- ZnTe, Re-for-Zn substitution (Re_Zn): r2SCAN+rVV10 (remark: this charge state isn't settled) Bader charge of the Re atom (defect charge +2) 0.45 e, Bader charge of the Re atom (defect charge -1) 0.12 e, Bader charge of the Re atom (defect charge -2) 0.11 e
- ZnO, Re-for-Zn substitution (Re_Zn): r2SCAN (remark: this charge state isn't settled) Bader charge of the Re atom (defect charge +2) 2.28 e
- 3R-MoS2 (R3m), Re on Mo's site: r2SCAN+rVV10 Bader charge of the Re atom (defect charge +1) 1.06 e, Bader charge of the Re atom (defect charge 0) 1.05 e
- 2H-MoTe2 (P63/mmc), Re on Mo's site: r2SCAN+rVV10 Bader charge of the Re atom (defect charge +1) 0.17 e, Bader charge of the Re atom (defect charge 0) 0.18 e